Calculated properties

With HSE06 hybrid DFT, we obtain for C<sub>7</sub>H<sub>4</sub>Cl<sub>4</sub>FGaO [P2<sub>1</sub>/m] a theoretical bandgap energy of 3.7 eV. With HSE06 hybrid DFT, we obtain for Ag2AuF [R3m] a theoretical bandgap energy of 0.0 eV. With HSE06 hybrid DFT, we obtain for BaScOsO6 [P312] a theoretical bandgap energy of 1.0 eV. Calculations on Sn<sub>2</sub>MgO<sub>5</sub> [Cmcm] with GW (G0W0@r2SCAN) yield a theoretical bandgap energy of 4.4 eV. With HSE06 hybrid DFT, we obtain for RuSnSr<sub>2</sub>O<sub>6</sub> [Fm-3m] a theoretical bandgap energy of 1.4 eV. Calculations on PtVTa<sub>6</sub> [Pm-3] with r2SCAN meta-GGA yield a theoretical bandgap energy of 0.0 eV. With HSE06 hybrid DFT, we obtain for CaFeB14 [Imma] a theoretical bandgap energy of 1.4 eV. Calculations on Cu<sub>4</sub>MnHoP<sub>3</sub> [Pnma] with r2SCAN meta-GGA (remark: 4f levels left out) yield a theoretical bandgap energy of 0.0 eV. Calculations on C<sub>6</sub>H<sub>16</sub>Cl<sub>2</sub>N<sub>2</sub>Pd [Cc] with HSE06 hybrid DFT yield a theoretical bandgap energy of 4.1 eV. Calculations on Sn3SeS2 [C2/c] with HSE06 hybrid DFT yield a theoretical bandgap energy of 0.0 eV. With r2SCAN+U+rVV10, we obtain for Ta<sub>2</sub>CoF<sub>12</sub> [P-1] a theoretical bandgap energy of 4.0 eV. Calculations on Y2FeIr3 [R-3m] with r2SCAN meta-GGA yield a theoretical bandgap energy of 0.0 eV. With HSE06 hybrid DFT, we obtain for C<sub>14</sub>H<sub>18</sub>O<sub>6</sub> [P-1] a theoretical bandgap energy of 4.2 eV. Calculations on Ga<sub>2</sub>NaKI<sub>4</sub> [P2/m] with HSE06 hybrid DFT yield a theoretical bandgap energy of 3.2 eV. With r2SCAN+rVV10, we obtain for GaMgLa<sub>2</sub>Se<sub>5</sub> [Cmc2<sub>1</sub>] a theoretical bandgap energy of 0.0 eV. With r2SCAN+rVV10, we obtain for Pt<sub>2</sub>Y<sub>6</sub>Te<sub>3</sub>S [C2/m] a theoretical bandgap energy of 0.0 eV. Calculations on SrRaBr<sub>4</sub> [R-3m] with r2SCAN+rVV10 yield a theoretical bandgap energy of 4.7 eV. Calculations on Ho2Ti2O5S2 [I4/mmm] with HSE06 hybrid DFT (remark: 4f levels left out) yield a theoretical bandgap energy of 1.8 eV. Calculations on BiCuMg [P6<sub>3</sub>mc] with HSE06 hybrid DFT yield a theoretical bandgap energy of 0.0 eV. Calculations on CrFeRb<sub>2</sub>F<sub>6</sub> [I4/mmm] with HSE06 hybrid DFT yield a theoretical bandgap energy of 4.1 eV. With HSE06 hybrid DFT, we obtain for KHPo [Pm] a theoretical bandgap energy of 0.0 eV. Calculations on rubidium aluminum molybdate [P-3m1] with HSE06 hybrid DFT yield a theoretical bandgap energy of 5.4 eV. Calculations on Re<sub>6</sub>Eu<sub>2</sub>S<sub>11</sub> [R-3c] with HSE06 hybrid DFT yield a theoretical bandgap energy of 2.0 eV. With r2SCAN meta-GGA, we obtain for GaCo<sub>3</sub>Nd<sub>3</sub> [Cmcm] (remark: 4f levels left out) a theoretical bandgap energy of 0.0 eV.